According to DFT (r2SCAN), Ca2Rh4ZnSn3 [No. 115] has a Rh 4d electron count per atom (filled states) of 8.6, a band center ε_4d − EF of occupied Rh states of -2.36 eV, a Zn 3d electron count per atom (filled states) of 10, a band center ε_3d − EF of occupied Zn states of -7.17 eV, a Sn 5s electron count per atom (filled states) of 1.5 and a band center ε_5s − EF of occupied Sn states of -8.00 eV. At the DFT (r2SCAN) level, Sc2MoGa5 [No. 107] shows a Ga 4p electron count per atom (filled states) of 2.2 and a band center ε_4p − EF of occupied Ga states of -3.73 eV. At the DFT (r2SCAN) level, ordered NiSb0.5As1.5 [No. 6] shows a Ni 3d electron count per atom (filled states) of 8.8, a band center ε_3d − EF of occupied Ni states of -2.75 eV, a Sb 5s electron count per atom (filled states) of 1.7, a band center ε_5s − EF of occupied Sb states of -9.63 eV, a Sb 5p electron count per atom (filled states) of 3.2 and a band center ε_5p − EF of occupied Sb states of -3.75 eV. At the DFT (r2SCAN) level, CdRh2S4 [No. 227] shows a Cd 4d electron count per atom (filled states) of 10, an occupied Cd 4d band center relative to the valence band maximum of -8.38 eV, a Rh 4d electron count per atom (filled states) of 7.8, an occupied Rh 4d band center relative to the valence band maximum of -2.40 eV, a S 3p electron count per atom (filled states) of 4.6 and an occupied S 3p band center relative to the valence band maximum of -3.41 eV. According to DFT (r2SCAN), Zr4ZnGeC2 [P-6m2] has a Zr 4d electron count per atom (filled states) of 3.0, a band center ε_4d − EF of occupied Zr states of -2.46 eV, a Zn 3d electron count per atom (filled states) of 9.9, a band center ε_3d − EF of occupied Zn states of -6.78 eV, a Ge 4s electron count per atom (filled states) of 1.5 and a band center ε_4s − EF of occupied Ge states of -8.53 eV. At the r2SCAN+U level, LuPu2O4 [No. 227] shows a Pu 5f electron count per atom (filled states) of 5.4, a band center ε_5f − EF of occupied Pu states of -1.29 eV, an O 2p electron count per atom (filled states) of 4.8 and a band center ε_2p − EF of occupied O states of -5.24 eV. According to DFT (r2SCAN), La2Fe2Ni15 [R-3m] has a Ni 3d electron count per atom (filled states) of 8.8 and a band center ε_3d − EF of occupied Ni states of -2.13 eV. According to DFT (r2SCAN), Li2Au2GaGe [No. 187] has an Au 5d electron count per atom (filled states) of 9.6, a band center ε_5d − EF of occupied Au states of -5.22 eV, a Ga 4s electron count per atom (filled states) of 1.5, a band center ε_4s − EF of occupied Ga states of -6.43 eV, a Ga 4p electron count per atom (filled states) of 2.4 and a band center ε_4p − EF of occupied Ga states of -3.37 eV. According to r2SCAN+rVV10, Hg2Ga2Br7 [No. 8] has a Hg 5d electron count per atom (filled states) of 10, a band center ε_5d − EF of occupied Hg states of -6.10 eV, a Ga 4s electron count per atom (filled states) of 1.0, a band center ε_4s − EF of occupied Ga states of -8.91 eV, a Ga 4p electron count per atom (filled states) of 1.6 and a Br 4p electron count per atom (filled states) of 5.3. According to DFT (r2SCAN), LaPd4Pt2 [I4/mmm] has a La 5d electron count per atom (filled states) of 2.0, a band center ε_5d − EF of occupied La states of -3.12 eV, a La 4f electron count per atom (filled states) of 0.2, a band center ε_4f − EF of occupied La states of -2.33 eV, a Pd 4d electron count per atom (filled states) of 9.3 and a band center ε_4d − EF of occupied Pd states of -2.67 eV. According to r2SCAN+rVV10, C10H20I2N2O2Si2 [P21/c] has a N 2p electron count per atom (filled states) of 2.9, an occupied N 2p band center relative to the valence band maximum of -5.70 eV, a H 1s electron count per atom (filled states) of 0.6, an occupied H 1s band center relative to the valence band maximum of -4.90 eV, a Si 3p electron count per atom (filled states) of 1.5 and an occupied Si 3p band center relative to the valence band maximum of -3.72 eV. According to r2SCAN+rVV10, K3NdAs2S8 [No. 15] has a K 3p electron count per atom (filled states) of 6.0, an occupied K 3p band center relative to the valence band maximum of -12.82 eV, a Nd 5d electron count per atom (filled states) of 1.8, an As 4s electron count per atom (filled states) of 1.4, an occupied As 4s band center relative to the valence band maximum of -12.85 eV and an As 4p electron count per atom (filled states) of 2.7.